DFT results

Q: What does HSE06 ΔSCF on r²SCAN geometries give for an O atom (neighbours Ga at 1.91 Å (which has 4 O), Ga at 1.91 Å (4 O), Zn at 2.01 Å (3 O), Zn at 2.14 Å (4 O); 2.68 Å from the defect) at an O vacancy holding one H (charge +1; as H on metal; the missing O was bonded to 1 Ga and 3 Zn; nearest metals Zn at 1.7 Å, Zn at 1.8 Å, Zn at 2.6 Å, Ga at 3.2 Å and Ga at 3.2 Å) in amorphous Ga-Zn oxide (Ga:Zn = 1:1) (remark: not checked against measurements; a learned potential made the glass; includes a lasting rearrangement of the glass; without the cell's charged background, about 0.2 eV higher per unit of positive charge)?
A: The O 1s core-level binding energy shift relative to the O average in the defect-free film is 0.84 eV.

Q: What does r²SCAN+rVV10 give for AlEt3 adsorbed on Si(100)-(2×1), with one H on each dimer atom (coverage 0.85 per nm², intact)?
A: The shortest Al-H bond length between adsorbate and surface is 1.97 Å and the largest change in d(Al–C) from the free to the adsorbed molecule is 0.016 Å.

Task: estimate the r²SCAN+rVV10 result for the reaction O-H* + TiCl4 → O-TiCl3* + HCl on Cu2O(100) with 5.6 bridging OH/nm² (model of native copper oxide) (simulation cell cross-section 1.43 nm²).
Answer: dTS(H–Cl) of the bond formed in the reaction 1.72 Å, dTS(Ti–O) of the bond formed in the reaction 1.89 Å, dTS(O–H) of the bond cleaved in the reaction 1.08 Å, dTS(Ti–Cl) of the bond cleaved in the reaction 3.14 Å and lower bound for the imaginary normal-mode frequency of the first-order saddle point 76 cm-1

Q: What does PBEsol ΔSCF on r²SCAN+rVV10 geometries give for a C atom (in C2H5Zn; bonded to 2 H, C and Zn, and to Ni of the surface) of reacted ZnEt2 (split into C2H5Zn (on Ni and Si) and C2H5 (on Si)) on clean NiSi(010) slab (Miller indices referred to the Pnma cell with b shortest) (θ = 0.44 nm⁻²) (remark: not checked against measurements; the thin slab distorts; the surface is metastable, as it has a lower form; other products may be lower)?
A: The core-level C 1s binding-energy shift (relative to C bonded to 2 H, C and Zn in gaseous ZnEt2, after adding the adsorbate-free surface's work function) is -1.32 eV.